Calculated properties

| crystal | case | functional | remark | lower limit of log10 of the uptake-rate ratio W(110)/Si3N4 at 250 °C | lower limit of log10 of the uptake-rate ratio W(110)/Si3N4 at 400 °C | lower limit of log10 of the uptake-rate ratio W(110)/Si3N4 at 550 °C | orders of magnitude by which uptake on W(110) is faster than on Si3N4 at 250 °C, upper limit | orders of magnitude by which uptake on W(110) is faster than on Si3N4 at 400 °C, upper limit | orders of magnitude by which uptake on W(110) is faster than on Si3N4 at 550 °C, upper limit |
|---|---|---|---|---|---|---|---|---|---|
| bare W(110) versus amorphous Si3N4 with 4.3 NH2 and 4.3 NH per nm² | initial uptake of MoCl5 after the inhibitor 3-hexyne (100 Pa; a full layer wherever it stays), precursor at 10 Pa | transition-state theory on optB88-vdW//r²SCAN+rVV10 (no better than guessing on published processes) | r2SCAN+rVV10 missed its lab check on sticking probabilities; first steps on ideal surfaces, not a film's selectivity; one patch of a glass that a learned potential made; the limits are for a further step that takes 1 s or no time; the slab has a lower form; this approach missed its lab check on selectivity; uptake on Si3N4 may be too high; uptake on W(110) is rough | -21.6 | -20.7 | -19.7 | 0.0 | -9.2 | -7.9 |